DFT results

1. bare Cu(111) vs. methylated amorphous SiO2 standing in for SiOCH, σ(Si-CH3) = 2.8 nm⁻², σ(OH) = 1.4 nm⁻², initial uptake of bis(acetylacetonato)dicarbonylruthenium with no inhibitor, partial pressure of the precursor: 10 Pa: transition-state theory on r2SCAN+rVV10 (no better than guessing on published processes) (remark: this method missed its lab check on sticking probabilities; first steps on ideal surfaces, not a film's selectivity; one patch of a glass that a learned potential made; the limits are for a further step that takes 1 s or no time; the slab may have a lower form; this approach missed its lab check on selectivity; uptake on Cu(111) may be too high) lower limit of log10 of the uptake rate on Cu(111) over that on SiOCH (150 °C) 10.5, upper limit of log10 of the uptake rate on Cu(111) over that on SiOCH (150 °C) 12.1